First-principles data

Formula; Space group; System; Theory; Remark; Result; experiment
Ca₃Pd₂Au (010); Cmmm; 7.4 Å film; HSE06; doubtful: it includes the strain energy of another functional's geometry; surface energy σ 0.73 J m-2; -
Ca₂HfPt₇P₃; I-4m2; Hf_{Ca}⁰ defect, 26-atom cell; r²SCAN; -; "average outward breathing displacement of the defect's nearest neighbours -0.020 angstrom; largest host-atom relaxation distance 0.066 angstrom"; -
rhombohedral LaAlO3; R-3c; Mo substituting for Al, 1 in 8; r²SCAN; -; "calculated largest Eg near the Fermi energy 2.405 eV; calculated ε(lowest unoccupied) − ε(highest occupied) 1.937 eV"; undoped LaAlO3 (perovskite, R-3c): band gap = 5.6 eV
Ag₂InGaTe₄; I-42m; -; BEEF-vdW; doubtful: it includes the strain energy of another functional's geometry; ΔHf -0.25 eV per atom; -
CaGe₂O₅; P-1; -; vdW-DF3-opt2; -; "calculated largest Eg near the Fermi energy 2.694 eV; calculated ε(lowest unoccupied) − ε(highest occupied) 2.694 eV"; -
LaAlWO₆ (11-20); P312; 5.1 Å film; HSE06; -; IP 8.41 eV; -
IrPdPtAgO₆; R3; -; optB86b-vdW; -; atomic volume 11.8 Å³/atom; -
W₂TiMoS₈; Pmm2; Hᵢ⁰ defect, 24-atom cell; r2SCAN+SOC; -; density of states within about 0.4 eV of the Fermi energy 0.181 states/eV per atom; -
ε-nickel nitride; -; -; PBEsol; -; density of states within about 0.4 eV of the Fermi energy 0.699 states/eV per atom; -
K₈BC₇; C222; close pair; WC; -; "net spin magnetic moment per cell 2 μ_B; maximum local spin moment 0.850 μ_B"; -
post-perovskite magnesium metagermanate; -; Te_{Ge} defect, 1 in 6; PBEsol; -; ΔE_sub 3.88 eV; -
Hf₂ZrS₄Se₂; -; zirconium-site vanadium in a sheet, 1 in 4; HISS; doubtful: the run may have ended in a false, metastable or unconverged electronic or spin state; "calculated largest Eg near the Fermi energy 1.644 eV; calculated ε(lowest unoccupied) − ε(highest occupied) 0.289 eV; maximum local spin moment 1.853 μ_B"; -
HgZn₃Se₃Te; Pm; -; PET-MAD-S 1.6 (machine-learned potential); -; "Hill shear modulus 22.08 GPa; Young's modulus (Voigt–Reuss–Hill average) 58.08 GPa; Poisson's ratio νH in the Hill approximation 0.315"; -
LaPt₂Zn₂; I4/mmm; -; PET-OMAD-S (machine-learned potential); -; "C44 16.89 GPa; Poisson's ratio νH in the Hill approximation 0.441"; -
PtCuGa₄ (101); P4/mmm; 10.1 Å film; PBEsol; -; surface energy σ 1.06 J m-2; -
Y5ScAl4; P4/mmm; (110) surface, 7.5 Å film; r2SCAN+SOC; -; density of states within about 0.2 eV of the Fermi energy 1.186 states/eV per atom; -
La₂Pd₆B; P-3m1; -; r²SCAN; -; density of states within about 0.4 eV of the Fermi energy 0.324 states/eV per atom; -
Ca₂RhPd₃Ge₄; P-4m2; Li_{Pd} defect (5-fold site), 16.7% Li; optB88-vdW; -; density of states within about 0.4 eV of the Fermi energy 0.465 states/eV per atom; -
ZrSnS₃Se; Pmn2₁; 2D sheet, 2 layers; rMS-RPBEl; doubtful; conduction band minimum below the vacuum level 5.89 eV; -
SbAsTe₃; C2/m; 2D sheet, 1 layer; HSE06+D3; -; "mean nearest-neighbor separation 2.775 angstrom; thickness between the outermost atoms 6.197 angstrom; a 4.111 angstrom; lattice parameter b 10.51 angstrom"; -
Sc4HfN5; Immm; -; HSE06; -; calculated VBM–CBM gap 0.00 eV; -
La₆AuAg; C2/m; Li_{Ag} defect, 1 in 4; SevenNet-0 (machine-learned potential); -; ΔE_sub 0.65 eV; -
Mg2SeI2; P-3m1; sheet, 1 layer; HSE06+D3; -; calculated Eg^dir 4.026 eV; -
Cd2HgZnS4; Pm; -; r²SCAN; -; "a 6.678 angstrom; lattice parameter b 4.058 angstrom; lattice constant c 7.071 angstrom; angle between the a and c axes of the conventional cell 90.16 °"; -